Calculated properties

1. gas-phase reaction SiMe2(OMe)2 → SiMe(OMe)2 + Me: a collision-limit estimate on ωB97M(2)//PBE0-D3(BJ) (remark: not checked against measurements) log10(k∞,max/s⁻¹) at 200 °C -26.0, log10(k∞,max/s⁻¹) at 300 °C -18.2, log10(k∞,max/s⁻¹) at 400 °C -12.8